formula & space group & case & method & remark & result \\
\hline
a 2-atom Rh cluster on bare β-Mo2N(001) & - & unreacted with the surface & r2SCAN+rVV10 & this method missed its lab check; rests on an intact structure that is metastable against reacting with the surface; the slab's magnetism may be an artefact & energy of the heaped or upright form less the flat-lying form 2.15 eV \\
gas-phase dissociation RhCp(NH3) → RhCp + NH3 & - & - & r2SCAN-D4//ωB97X-D3(BJ) & not checked against measurements & bond dissociation energy at 0 K 1.18 eV \\
SiH adsorbed on Ru/Si-terminated CsCl-type RuSi(110) & - & lateral cell area: 0.97 nm² & rev-vdW-DF2 & the surface itself rearranges & work function (14.4 per nm²) 4.51 eV; mean Bader charge per adsorbate (14.4 per nm²) 0.31 e; work function (16.5 per nm²) 4.33 eV; mean Bader charge per adsorbate (16.5 per nm²) 0.32 e \\
interstitial Si near the interface of SiO2 on Si3N4 & - & 6.6 Å into the amorphous Si3N4 from interface 2, bonded to 4 N at charge +4, bonded to 1 H + 2 N + 1 Si at charge -2, Fermi level at the VBM of amorphous Si3N4, against Si & r2SCAN & one site in one model; the defect moves or rebonds away from this site; not converged with the cell's size; not checked against measurements & formation energy (charge +3) -2.38 eV; formation energy (charge +2) -2.45 eV \\
gas-phase reaction Ge(iPr)Cl3 → GeCl3 + iPr & - & - & a collision-limit estimate on ωB97M-V//PBE0-D3(BJ) & not checked against measurements & log10 of an upper bound on the high-pressure rate constant in s⁻¹ (200 °C) -13.8; log10 of an upper bound on the high-pressure rate constant in s⁻¹ (300 °C) -7.9; log10 of an upper bound on the high-pressure rate constant in s⁻¹ (400 °C) -3.8 \\
third transition state in the aqueous cleavage of the Si-H bond of SiH(GeH3)2-H (a cluster model of SiGe) by OH⁻ & - & 3 further explicit waters, etchant at 1 mol/L, associative path; at this point: H transfer & B3LYP-D4/C-PCM & - & Si-H distance (bond to the leaving group) 3.415 Å; magnitude of the imaginary frequency 1055 cm-1 \\
diamond cubic Si & Fd-3m & He migration by the interstitial mechanism, path: the lowest for long-range travel, charge 0 & r2SCAN & this method missed its lab check & migration barrier at a hydrostatic volume change of -1.5% 0.771 eV; migration barrier at a hydrostatic volume change of +1.5% 0.737 eV; migration barrier at -2% biaxial strain in the (001) plane in the most favourable orientation 0.778 eV; migration barrier at +2% biaxial strain in the (001) plane in the most favourable orientation 0.720 eV; migration barrier at -1% strain under uniaxial stress along [110] in the most favourable orientation 0.737 eV; migration barrier at +1% strain under uniaxial stress along [110] in the most favourable orientation 0.725 eV \\
amorphous In-Ga-Zn oxide (In:Ga:Zn = 3:1:2) & - & In atom (neighbours O at 2.12, 2.14, 2.14, 2.14, 2.33 and 2.41 Å; nearest metal In at 3.20 Å; 3.32 Å from the defect) at interstitial H (charge 0; as H on metal; nearest metals Zn at 1.9 Å, In at 2.1 Å, In at 2.4 Å, Zn at 2.8 Å and In at 3.3 Å) & r2SCAN & a learned potential made the glass; the structure isn't a minimum in HSE06; this form is never the stable one in HSE06 & net s spin on the atom (in its PAW sphere) -0.002 electrons; net p spin on the atom (in its PAW sphere) -0.001 electrons; net d spin on the atom (in its PAW sphere) 0.001 electrons \\
MgO & Fm-3m & $\mathrm{H_{i}}$–$\mathrm{H_{i}}$ complex, charge +1, spin 1/2, about D2h symmetry, nucleus: O with 6 Mg at 2.09 to 2.11 Å, 2.75 Å from the atom with the most spin, mean of 2 alike & HSE06 & this charge is never the stable one & principal ¹⁷O hyperfine value (smallest in size) -6.51 MHz; principal ¹⁷O hyperfine value (middle in size) -6.52 MHz; principal ¹⁷O hyperfine value (largest in size) -11.3 MHz; core-polarization part of the isotropic ¹⁷O hyperfine coupling 1.09 MHz \\
amorphous In-Ga-Zn oxide (In:Ga:Zn = 2:3:1) & - & O atom (bonded to 1 In, 1 Ga and 1 Zn at 1.80 to 2.16 Å), defect-free, quenched sample 1 & r2SCAN with semicore states & such values missed their lab check; a learned potential made the glass & quadrupole coupling C_Q of ¹⁷O 4.20 MHz \\
defect complex of an oxygen vacancy and an added sulfur atom near the a-Al$_{2}$O$_{3}$/a-In$_{3}$GaZn$_{2}$O$_{8}$ heterointerface & - & z = 0.4 Å into amorphous In$_{3}$GaZn$_{2}$O$_{8}$, with z = 0 at interface 1 & HSE06 & one site in one model; one charge is only metastable; the glass itself may hold the carrier; the passivant doesn't stay bonded at the defect; includes a wider rearrangement of the stack; an unsure charge correction; this method missed its lab check & transition level above valence band of amorphous In3GaZn2O8 (+4/+3) 3.14 eV \\
Si-terminated TiSi(210) (lattice constants b < c < a) with adsorbed CH$_{2}$CHC & - & - & rev-vdW-DF2 & - & net Bader charge on the adsorbate -1.47 e; work function change on adsorption (one adsorbate per 0.97 nm²) -0.11 eV; highest harmonic wavenumber of the adsorbate 3124 cm-1 \\
gas-phase dissociative electron attachment e⁻ + HfF2(NMe2)2 → HfF(NMe2)2 + F⁻ & - & - & B2GP-PLYP-D3(BJ)//ωB97X-D3(BJ) & not checked against measurements & thermochemical threshold energy at 0 K 3.62 eV \\
wurtzite CoO(0001) with 5.7 bridging OH per nm² (a model of cobalt's native oxide) versus methylated amorphous SiO2 (a model of SiOCH), with 2.8 Si-CH3 and 1.4 OH per nm² & - & initial uptake of bis(ethylcyclopentadienyl)ruthenium after the inhibitor butanethiol (100 Pa; a full layer wherever it stays), precursor partial pressure 10 Pa & transition-state theory on optB88-vdW//r2SCAN+rVV10 (no better than guessing on published processes) & r2SCAN+rVV10 missed its lab check on sticking probabilities; first steps on ideal surfaces, not a film's selectivity; one patch of a glass that a learned potential made; the limits are for a further step that takes 1 s or no time; the slab may have a lower form; this approach missed its lab check on selectivity; this method nearly closes the oxide's gap; uptake on SiOCH may be too high; uptake on oxidised Co may be too low & lower limit of log10 of the uptake rate on oxidised Co over that on SiOCH (150 °C) -62.7; upper limit of log10 of the uptake rate on oxidised Co over that on SiOCH (150 °C) -59.0 \\
the gas-phase reaction Al(N(CH3)2)Cl2 → Al(CH3NCH2)Cl2 + H & - & - & PBE0-D3(BJ) & not checked against measurements & reaction enthalpy at 298 K 369.9 kJ/mol; reaction entropy at 298 K and 1 bar 142 J/(mol K) \\
hydroxylated monoclinic HfO2(-111), with 2.3 terminal OH and 2.3 bridging OH per nm² & - & band of the rock of CH3 bonded to C (mixed with the C-C stretch of CH3 bonded to C; the lower in wavenumber of 2 such; one mode per cell) at the reacting site after the step OH* + EtSH → SEt* + H2O, 1.3 nm² cell & rev-vdW-DF2 & such values missed their lab check in r2SCAN+rVV10; the product may have lower forms & harmonic wavenumber 958 cm-1 \\